Calculated properties

crystal  symmetry  method  energy of formation [eV per atom]
As4Se5  No. 11  MACE-MPA-0+D3(BJ) (machine-learned potential)  -0.08
nickel indium carbide (Ni6In2C)  No. 225  r²SCAN  -0.12
Sc3Pd2Ga  P4/mmm  r²SCAN  -0.85
magnesium niobium antimonide (MgNbSb)  No. 129  r²SCAN  -0.34